Calculated properties

Ta2MnS2Se4 (P3m1) by r2SCAN+rVV10 (remark: doubtful: the cells may be in different spin or electronic states, so their differences needn't come from the stated change) -> total magnetic moment per atom 0.50 Bohr magnetons per atom
trigonal SrCd$_{5}$Bi$_{4}$ (P$\bar{3}$m1, #164), +0.5% strain applied along the [11$\bar{2}$0] axis by PBEsol -> DOS near E$_{F}$ (about ±0.2 eV) 0.273 states/eV per atom, E$_{strain}$ 0.032 meV/atom, longitudinal stress in uniaxial tension (+) or compression (−) 0.102 GPa
tetragonal LiAgSO$_{4}$ (I$\bar{4}$, #82) by vdW-DF (remark: doubtful) -> hole effective mass (harmonic mean over directions) 8.059 m_0
tetragonal CaScSb$_{2}$ (I4/mmm, #139) by PET-OMAD-S (machine-learned potential) -> lowest optical phonon frequency at Γ (imaginary shown as negative) -54.39 cm⁻¹
In2BNP2 (Cm) by SevenNet-l3i5 (machine-learned potential) -> lowest optical phonon frequency at Γ (imaginary shown as negative) 68.48 cm⁻¹
monoclinic Cd$_{3}$PCl$_{3}$ (Pm, #6) by PET-OMat-S (machine-learned potential) -> lowest optical phonon frequency at Γ (imaginary shown as negative) 29.69 cm⁻¹
orthorhombic LaRuMnSi$_{2}$ (F222, #22) by HSE06 -> DOS near E$_{F}$ (about ±0.4 eV) 0.361 states/eV per atom, degree of spin polarisation around E$_{F}$ 9.74 %, largest local spin magnetic moment μ$_{spin}$ 3.953 μB
Mg3Sc4Al (P4/mmm) by HSE06 -> theoretical E$_{g}$ 0.00 eV